Simulation summary

ZrTa2Mo6 in P-31m; PET-OMat-S (machine-learned potential); elastic constant C44: 86.07 GPa; Poisson's ratio (Hill average): 0.339; longitudinal speed of sound in a polycrystal: 5.237 km/s; transverse speed of sound in a polycrystal: 2.583 km/s; elastic Debye temperature: 336.9 K
Ti2GeN in P6_3/mmc; PET-OMat-S (machine-learned potential); elastic constant C44: 117.5 GPa; Poisson's ratio (Hill average): 0.285; longitudinal speed of sound in a polycrystal: 6.729 km/s; transverse speed of sound in a polycrystal: 3.687 km/s; elastic Debye temperature: 521.3 K
La2YGa in P4/mmm; PET-OMAD-S (machine-learned potential); elastic constant C44: 25.56 GPa; Poisson's ratio (Hill average): 0.273; longitudinal speed of sound in a polycrystal: 3.455 km/s; transverse speed of sound in a polycrystal: 1.930 km/s; elastic Debye temperature: 212.9 K
Zn6SSe5 in P3m1; PET-OMat-S (machine-learned potential); elastic constant C44: 23.53 GPa; Poisson's ratio (Hill average): 0.292; longitudinal speed of sound in a polycrystal: 4.354 km/s; transverse speed of sound in a polycrystal: 2.360 km/s; elastic Debye temperature: 275.5 K